Computed values

| Crystal | Space group | System | Functional | Remark | Result |
|---|---|---|---|---|---|
| Hf3Bi2 | R-3m | - | r2SCAN | without LO-TO splitting | highest-frequency Γ mode without LO–TO splitting 157 cm-1 |
| magnesium lead tin selenide MgPb3SnSe5 | R3m, rhombohedral | fixed MgPb3SnS5 cell | r2SCAN | - | min. optical phonon freq. at Γ (imag. as negative) 41.86 cm-1 |
| Pt10SiGe | P-1, triclinic | - | r²SCAN+SOC | doubtful: the cells may differ in a second way, such as a distortion that only some of them made, so their differences needn't come from the stated change | cell volume per atom 15.4 Å^3/atom |
| calcium gallium hydride CaGaH5 | P21, monoclinic | biaxially strained by +3% in the (001) plane | LDA | - | strain energy 4.506 meV per atom; average in-plane normal stress (+ tensile, − compressive) 2.668 GPa |